Compound & System & Theory & Remark & Enthalpy relative to the separated reactants at 298 K [kJ/mol] \\
\hline
entrance-channel complex of the gas-phase WCl5 + Si(OH)(NH2)3 → W(OSi(NH2)3)Cl4 + HCl reaction & doublet; second reactant: a molecular model of a silanol on nitride; surface modeled: silicon nitride & r²SCAN-D4//ωB97X-D3(BJ) & not checked against measurements; strong spin-orbit coupling is left out & -124.2 \\
the product complex of the gas-phase protolysis Rh(cod)Cp + HI → Rh(cod)I + CpH & singlet; cod: 1,5-cyclooctadiene & PW6B95-D3(BJ)//ωB97X-D3(BJ) & not checked against measurements & -36.4 \\
the product complex of the gas-phase reaction Si(CH3)2(N(CH3)2)2 + HOSiH2OSiH2OH → Si(CH3)2(N(CH3)2)(OSiH2OSiH2OH) + HN(CH3)2 & singlet; second reactant: a molecular model of a pair of neighbouring silanols; surface modeled: silica & PW6B95-D3(BJ)//ωB97X-D3(BJ) & not checked against measurements & -127.5 \\
encounter complex of Co(CO)3 and HCl en route to the oxidative-addition product CoHCl(CO)3 in the gas phase & doublet spin state & PW6B95-D3(BJ)//ωB97X-D3(BJ) & not checked against measurements & -8.3 \\
oxidative-addition intermediate in the homogeneous gas reaction between CuCl and SiH2Cl2 that produces Cu(SiH2Cl)Cl2 & singlet, both breaking and forming bonds present, off the reaction path & r²SCAN-D4//ωB97X-D3(BJ) & not checked against measurements & -107.9 \\
product-side complex along the gas-phase abstraction path from TaCl5 + CH3 to TaCl4 + CH3Cl & doublet spin state & r²SCAN-D4//ωB97X-D3(BJ) & not checked against measurements; strong spin-orbit coupling is left out & -0.8 \\
encounter complex of Co(CO)2(NO) and HI en route to the oxidative-addition product CoHI(CO)2(NO) in the gas phase & singlet spin state & PBE0-D3(BJ)//ωB97X-D3(BJ) & not checked against measurements; spin-contaminated & -51.8 \\
product complex of the gas-phase protolysis Cu(dmap)2 + HCl → Cu(dmap)Cl + Hdmap & doublet; Hdmap: 1-dimethylamino-2-propanol, dmap: 1-dimethylamino-2-propoxide & PW6B95-D3(BJ)//ωB97X-D3(BJ) & not checked against measurements & -120.3 \\